Calculated properties

Mo$_{2}$Zn$_{9}$Al$_{3}$ [P$\bar{3}$m1, #164]; PBEsol; density of electronic states g(E) within roughly 0.4 eV on either side of the Fermi level: 0.273 states/eV per atom
Ag$_{6}$SnSb [P4/mmm, #123], point defect Pb$_\text{Sn}$, 1-in-4 replacement; LDA (remark: doubtful); density of electronic states g(E) within roughly 0.4 eV on either side of the Fermi level: 0.276 states/eV per atom
GdTe$_{3}$, point defect Br$_\text{Te}$ (6-fold site) in a sheet, 1-in-24 replacement; HSE06; density of electronic states g(E) within roughly 0.4 eV on either side of the Fermi level: 0.191 states/eV per atom; net spin magnetisation per cell: 55.81 μ_B; maximum spin magnetic moment on a single atom: 7.092 μ_B
Ga6Sn [P4/nbm]; HSE06; density of electronic states g(E) within roughly 0.4 eV on either side of the Fermi level: 0.326 states/eV per atom
WMo$_{11}$ [Immm, #71], point defect W$_\text{Mo}^{×}$ (site 2 of 5), 24-atom simulation cell; optB88-vdW; density of electronic states g(E) within roughly 0.4 eV on either side of the Fermi level: 0.673 states/eV per atom
V$_{6}$RhGa [Pm$\bar{3}$, #200], point defect Ag$_\text{Rh}$, 1-in-4 replacement; r²SCAN+rVV10; density of electronic states g(E) within roughly 0.4 eV on either side of the Fermi level: 1.091 states/eV per atom
YAu$_{8}$Al$_{4}$ [P$\bar{1}$, #2], point defect Y$_\text{Au}^{×}$ (next to 4 Al, 5 Au and 1 Y), 26-atom simulation cell; r2SCAN; density of electronic states g(E) within roughly 0.4 eV on either side of the Fermi level: 0.302 states/eV per atom
TaTi$_{2}$NbAl$_{4}$ [I4/mmm, #139]; r2SCAN; density of electronic states g(E) within roughly 0.4 eV on either side of the Fermi level: 0.620 states/eV per atom; TiNbAl$_{2}$–TaTiAl$_{2}$ mixing energy (P4/mmm endmembers as reference): 1.427 meV/atom